triclinic Ag₄Tl₄S₆TeSe in P1
functional: MS1
calculated VBM–CBM gap: 0.00 eV

AgCu₇, (100)-cut slab, about 7 Å thick
functional: N12-SX
calculated VBM–CBM gap: 0.00 eV

Co2Pt3 in I4/mmm, Fe substituting for Co, 1 in 10
functional: r2SCAN
electronic density of states near the Fermi level (within about 0.4 eV): 0.740 states/eV per atom
spin polarization near EF: -55.08 %
net spin magnetic moment per cell: 27.34 μB
largest atomic spin magnetic moment: 3.331 μB

tetragonal Ba₂Ir₂SnSi in P4mm, neutral missing Ba atom (next to 4 Ir and 4 Sn), 24-atom cell, from the pure elements
functional: vdW-DF-C09
remark: doubtful: it includes the strain energy of another functional's geometry
energy of formation: 1.97 eV